Calculated properties

Calculations on [CrO2Cl(OH)] in water (tetrahedral configuration, multiplicity 1) with B3LYP-D4/C-PCM with no outer waters yield a bond length from Cr to Cl of 2.151 Å, a bond length from Cr to oxo of 1.560 Å and a bond length from Cr to hydroxide of 1.725 Å.